Computed values

With DFT-PBEsol, we obtain for Mg2SnTiO6 in P4/mmm, No. 123 (remark: doubtful) a reciprocal of the direction-averaged inverse hole effective mass of 1.394 m_0.
Calculations on ScTaO4 in Cmc21 with DFT-PBE (remark: doubtful) yield a reciprocal of the direction-averaged inverse hole effective mass of 1.462 m_0.
With DFT-PBE, we obtain for InAlN2 in P3m1, No. 156 a reciprocal of the direction-averaged inverse hole effective mass of 0.385 m_0.
Calculations on Mg2Pd3O8 in P6_3mc, No. 186 (strained +2.25% in shear between [1-100] and [0001]) with DFT-PBEsol (remark: doubtful: the k-points may have missed a band edge, or a crossing of bands) yield a reciprocal of the direction-averaged inverse hole effective mass of 4.076 m_0.
Calculations on rhombohedral lithium niobate in R3c, No. 161 (+0.5% strain applied along the [1-100] axis) with DFT-PBE yield a reciprocal of the direction-averaged inverse hole effective mass of 1.974 m_0, an elastic strain energy of 0.085 meV/atom and a σ_uniaxial (tensile > 0) of 0.750 GPa.
With DFT-PBE, we obtain for Ta3VO10 in Pm, No. 6 (+1.6% biaxial strain parallel to (001)) (remark: doubtful) a reciprocal of the direction-averaged inverse hole effective mass of 2.631 m_0.
Calculations on low quartz (silica) (-1% biaxial strain parallel to (0001)) with PBE+D4 (remark: doubtful: the differences between the cells may be largely numerical noise or rounding) yield a reciprocal of the direction-averaged inverse hole effective mass of 3.284 m_0.
Calculations on ErBi2O4Cl in P4/mmm, No. 123 with DFT-PBEsol yield a reciprocal of the direction-averaged inverse hole effective mass of 2.882 m_0 and a maximum atom-resolved spin moment of 2.855 Bohr magnetons.
With vdW-DF-C09, we obtain for CsKTeCl6 in F-43m, No. 216 a reciprocal of the direction-averaged inverse hole effective mass of 1.540 m_0.
With DFT-PBEsol, we obtain for Pb2BiTaO6 in Amm2, No. 38 (-1% biaxial strain parallel to (001)) a reciprocal of the direction-averaged inverse hole effective mass of 0.653 m_0, an elastic strain energy of 1.390 meV/atom and a direction-averaged in-plane stress σ_ip (positive for tension) of -1.304 GPa.
With DFT-PBEsol, we obtain for PbCaTi2O6 in R3m, No. 160 a reciprocal of the direction-averaged inverse hole effective mass of 1.077 m_0.
Calculations on Mg5ZnSe6 in Cmmm, No. 65 with DFT-PBEsol yield a reciprocal of the direction-averaged inverse hole effective mass of 0.491 m_0.